tetragonal MoSi7C8 [I-4m2], Bi substitutional on Si (Bi(Si)) (site 2 of 2), on 1 of 14 sublattice sites by PBEsol (remark: doubtful) → density of states within about 0.4 eV of the Fermi energy 0.246 states/eV per atom, spin polarization near the Fermi level 0.77 %, total spin magnetic moment of the cell 0.121 μ_B, maximum local spin moment 0.736 μ_B
tetragonal In2ScYN4 [I4/mmm], neutral vacancy on the N sublattice (V(N)) (next to 4 In, 1 Sc and 1 Y), 32-atom host supercell, chemical potentials taken from the elemental phases by r²SCAN → formation energy 2.1 eV
HfTi3Pd2 [P4mm] by PBEsol → average volume per atom 16 Å³/atom
orthorhombic AuLaOS [Cmme], neutral vacancy on the La sublattice (V(La)), supercell size: 32 atoms by MS0 → computed largest energy gap near the Fermi level 1.200 eV, computed energy gap between occupied and unoccupied states 0.000 eV
tetragonal PtCo2Rh [I-4m2] by PBEsol → density of states within about 0.2 eV of the Fermi energy 1.489 states/eV per atom, mean carrier speed at the Fermi energy 2.523 10⁵ m/s, spin polarization near the Fermi level -14.45 %, Hill-averaged shear modulus GH 106.0 GPa, Young's modulus (Voigt–Reuss–Hill average) 275.8 GPa, second-order elastic constant C11 296.7 GPa
Fe6GaAl [P4/mmm] by MACE-MPA-0 (machine-learned potential) → Hill-averaged shear modulus GH 45.60 GPa, Young's modulus (Voigt–Reuss–Hill average) 124.3 GPa, second-order elastic constant C11 165.1 GPa, second-order elastic constant C12 150.8 GPa, second-order elastic constant C13 140.2 GPa, second-order elastic constant C33 170.2 GPa
orthorhombic Zr3MgN [Pmmm], neutral O interstitial (O(i)), 30-atom host supercell, chemical potentials taken from the elemental phases by MACE-MPA-0 (machine-learned potential) → formation energy -5.3 eV
YVO4 [Cmcm], Pb substituting for Y, 1 in 6 by r²SCAN → total spin magnetic moment of the cell 1 μ_B, maximum local spin moment 0.198 μ_B